| Compound | Space group | Method | Result |
|---|---|---|---|
| ZrCl2 (zirconium dichloride) | C2/m, #12 | r2SCAN+D4 | density 3.69 g/cm³; states at Fermi level 0.205 per eV per atom |
| RbCrF3 | P3_121, #152 | r2SCAN+U+rVV10 | density 4.33 g/cm³; energy above competing phases 42 meV/atom |